Simulation summary

* Ti2MoPt in P4/mmm: EAM (force field) polycrystalline shear modulus in the Voigt-Reuss-Hill approximation 59.09 GPa, E_Hill 159.0 GPa, elastic stiffness constant C11 217.3 GPa, elastic stiffness constant C12 145.6 GPa, elastic stiffness constant C13 152.6 GPa, elastic stiffness constant C33 208.4 GPa
* GaAl2P3 in P3m1, +1.6% uniaxial strain along [0001]: DFT-PBEsol average volume per atom 20.5 Å³ per atom
* rhombohedral Cd6S5Te in R3, No. 146: B3LYP calculated lowest direct bandgap 2.129 eV
* triclinic C12H11Cl3CoN6 in P-1, No. 2, at p = 1 GPa: r2SCAN+rVV10 net magnetization 0.09 μB per atom
* monoclinic C3Cl3N3 in C2/c, No. 15, at p = 8 GPa: HSE06+D3 (remark: doubtful) reciprocal of the direction-averaged inverse hole effective mass 1.312 mₑ
* orthorhombic Y8P4TeSe3 in Imm2, No. 44, at p = 0.5 GPa: SG4 average volume per atom 23.1 Å³ per atom
* cubic IrNi7 in Fm-3m, No. 225: DFT-PBEsol a 7.047 angstrom, crystal density 11.45 g/cm3, average distance from each atom to its closest neighbor 2.491 angstrom, d_min(Ir–first shell) 2.491 angstrom, longest Ir–X distance (X = first-shell neighbor) 2.491 angstrom
* cubic TiCuPtAl in F-43m, No. 216: SevenNet-0 (machine-learned potential) (remark: doubtful: it relaxed to a cell whose proportions differ from the given one's by over 8%) E_form -0.75 eV atom⁻¹
* tetragonal YFeIn5 in P4/mmm, No. 123: DFT-HSE06 E_form -0.25 eV atom⁻¹
* cubic HfPdPtAl in F-43m, No. 216: DFT (LDA) average volume per atom 15.8 Å³ per atom
* tetragonal InPt5Pd2 in I4/mmm, No. 139: MACE-MPA-0 (machine-learned potential) polycrystalline shear modulus in the Voigt-Reuss-Hill approximation 56.38 GPa, E_Hill 154.1 GPa, elastic stiffness constant C11 239.4 GPa, elastic stiffness constant C12 163.3 GPa, elastic stiffness constant C13 170.9 GPa, elastic stiffness constant C33 240.6 GPa
* trigonal Al2H2FBr3 in P3m1, No. 156: MVS average electron effective mass 0.75 mₑ